DFT results

r2SCAN+rVV10 gives a Sn atom (in C6H18SbSi2Sn; bonded to Sb, and to O of the surface) of the adsorbed product of the step O-SnCl* + Sb(SiMe3)3 → O-Sn(Sb(SiMe3)2)* + SiMe3Cl (earlier: SnCl2 binds at O-H and loses Cl as HCl) on α-cristobalite SiO₂(101) slab with single (Q3) silanols at a coverage of 4.9 nm⁻² (adsorbate coverage of 0.61 per nm²) (remark: the product may have lower forms) a bond length Sn-Sb of 2.84 Å, a bond length Sn-O (to the surface) of 2.04 Å and a height above the adsorbate-free surface's top heavy atom of 1.2 Å.